Within rev-vdW-DF2, the reaction RhF6(g) + Al(CH3)3(g) + 3 H2(g) → RhAl(s) + 3 CH3(g) + 6 HF(g) (remark: this method missed its lab check, putting depositions too far uphill) is found to have a ΔEel for the reaction of -4.06 eV, a reaction free energy at 200 °C with each gas at 1 bar of -6.71 eV, a reaction free energy at 300 °C with each gas at 1 bar of -7.29 eV and a reaction free energy at 400 °C with each gas at 1 bar of -7.86 eV.